formula	space group	system	theory	proportion of lattice thermal conductivity due to interband phonon tunnelling at 300 K (Boltzmann transport, machine-learned interatomic potential) [%]	relative contribution of four-phonon processes to the scattering of heat-carrying modes at 300 K, from the Boltzmann transport equation with a machine-learned potential [%]	thermal-conductivity-weighted median phonon mean free path at 300 K from the BTE with a machine-learning interatomic potential [nm]	κph(300 K) along a from Boltzmann transport with a machine-learned force field [W/(m K)]	MLIP-based phonon thermal conductivity in the b direction at 300 K from Boltzmann transport theory [W/(m K)]	lattice thermal conductivity κL in the c direction at 300 K from the phonon BTE with a machine learning interatomic potential [W/(m K)]
CaMnO2	R-3m	temperature: 300	Boltzmann equation in PET-OMat, on a structure that the potential relaxed and DFT didn't	4.60	11.2	10.0	8.47	8.47	6.38